compound  space group  case  theory  remark  highest optical phonon frequency at Γ [cm^-1]
WSTe  R3m  -  PBE+D3(BJ)  without LO-TO splitting  392
B$_{2}$NP  P$\bar{6}$m2  -  rev-vdW-DF2  without LO-TO splitting  1317
GdLaPt$_{4}$  F$\bar{4}$3m  -  PET-OMat-S (machine-learned potential)  without LO-TO splitting  202
TaSTe  -  two-dimensional structure, ε$_{biax}$ = +4% in plane  DFT-PBE  without LO-TO splitting  294